First-principles data

Ti₂TaCu₆ (space group P6/mmm) by EAM (force field) => shear modulus (VRH average) 46.72 GPa, E_Hill 124.1 GPa, C11 203.1 GPa, C12 88.10 GPa, C13 65.17 GPa, C33 237.4 GPa
MnFeCo₃Pd₃ (space group C2/m) by MACE-MPA-0 (machine-learned potential) => shear modulus (VRH average) 75.65 GPa, E_Hill 196.3 GPa, highest phonon frequency at q = 0 for the cell used in the calculation 243.3 1/cm, Poisson's ratio (Voigt–Reuss–Hill average) 0.298, vL (polycrystal) 5.273 km s⁻¹, speed of sound (shear waves, polycrystal) 2.830 km s⁻¹
Co8Al3Si5 (space group P1) by PET-OMat-S (machine-learned potential) => shear modulus (VRH average) 107.3 GPa, E_Hill 271.7 GPa, highest phonon frequency at q = 0 for the cell used in the calculation 431.5 1/cm, ΔH_mix relative to CoSi (P213) and CoAl (P213) -44.85 meV/atom, Poisson's ratio (Voigt–Reuss–Hill average) 0.266, vL (polycrystal) 7.260 km s⁻¹
NaLiMnBr2Cl2 (space group Pm) by r2SCAN => shear modulus (VRH average) 12.64 GPa, E_Hill 31.59 GPa, maximum site-projected spin moment 4.581 Bohr magnetons, ΔH_mix relative to Li₂MnBr₂Cl₂ (Pmm2) and Na₂MnBr₂Cl₂ (Pmm2) -1.322 meV/atom, Poisson's ratio (Voigt–Reuss–Hill average) 0.250, vL (polycrystal) 3.484 km s⁻¹
LaAu₄AgGa₂ (space group R-3m) by PET-OMAD-S (machine-learned potential) => shear modulus (VRH average) 15.90 GPa, E_Hill 45.19 GPa, C11 142.4 GPa, C12 95.08 GPa, C13 76.29 GPa, C33 103.5 GPa
InGa₂P₂As (space group Imm2) by PET-OMAD-S (machine-learned potential) => shear modulus (VRH average) 34.55 GPa, E_Hill 88.83 GPa, Poisson's ratio (Voigt–Reuss–Hill average) 0.285, vL (polycrystal) 4.906 km s⁻¹, speed of sound (shear waves, polycrystal) 2.688 km s⁻¹, θD^el 315.4 K
α-tungstia (space group P4/nmm) by PET-OMAD-S (machine-learned potential) => shear modulus (VRH average) 94.32 GPa, E_Hill 239.3 GPa, C11 332.2 GPa, C12 194.4 GPa, C13 93.84 GPa, C33 210.6 GPa
Sr3GeO (space group Imma) by MACE-MPA-0 (machine-learned potential) => shear modulus (VRH average) 28.35 GPa, E_Hill 70.97 GPa, Poisson's ratio (Voigt–Reuss–Hill average) 0.252, vL (polycrystal) 4.346 km s⁻¹, speed of sound (shear waves, polycrystal) 2.503 km s⁻¹, θD^el 280.0 K